Simulation summary

formula & symmetry & case & method & remark & result \\
\hline
ZrNiSi & Imm2 & (100) surface, 7.8 Å film & PET-OMat-S (machine-learned potential) & - & surface energy σ 2.2 J m-2 \\
Ge$_2$SiTi$_3$Zr$_3$ & P$\bar{6}$2m, #189 & (10$\bar{1}$0) facet, slab thickness = 18.2 Å & HISS & - & E$_{vac}$ − E$_F$ 3.5 eV \\
GaI$_5$Na$_4$ & C2/m, #12 & - & PBEsol & - & compression modulus 18 GPa \\
Ba$_5$CaO$_6$ & C2/m, #12 & - & r²SCAN & doubtful & harmonic average of the effective mass of holes over crystal directions 1.045 m₀ \\
AgGaLaSc & - & slab cut parallel to the (110) plane, film thickness ~13 Å & MS-PBEl & - & DOS within ~0.2 eV of E$_F$ 0.802 states/eV per atom \\
TiRh2Al3 & - & (110) film, about 8 Å thick (on the ordered crystal's own axes), with Cu for the outermost Al & r²SCAN & - & E$_{vac}$ − E$_F$ 4.4 eV \\
Ga$_5$In$_2$Sb$_7$ & Cm, #8 & $\mathrm{Si_{Sb}}$ center (site 3 of 7), sublattice concentration 1/21 & r²SCAN & - & unit cell dimension a 7.614 Å; unit-cell parameter b 4.398 Å; length of lattice vector c 25.34 Å; average nearest-neighbor distance at the 4-coordinate dopant site 2.554 Å; volumetric strain based on volume per atom -1.711 % \\
Al$_6$Y & P4/nbm, #125 & $\mathrm{La_{Y}}$ center, sublattice concentration 1/4 & optB88-vdW & doubtful: it includes the strain energy of another functional's geometry & substitution energy -0.2 eV \\
CaMnRuSi$_2$ & I$\bar{4}$m2, #119 & - & PBEsol & - & DOS within ~0.4 eV of E$_F$ 0.522 states/eV per atom; spin polarization near the Fermi level -7.28 %; largest local spin magnetic moment μ$_{spin}$ 2.392 μB \\
BaB6 & Pm-3m & neutral B interstitial, 28-atom cell, B-rich & r²SCAN & doubtful: it includes the strain energy of another functional's geometry & ΔE$_f$ 4.2 eV \\
BaNiO2 & Cmcm & - & GAM & doubtful: it includes the strain energy of another functional's geometry & E$_{form}$ -1.4 eV per atom \\
AlHfPtRh & I$\bar{4}$m2, #119 & $\mathrm{Ga_{Al}}$ center, sublattice concentration 1/8 & HSE06 & - & DOS within ~0.4 eV of E$_F$ 0.153 states/eV per atom \\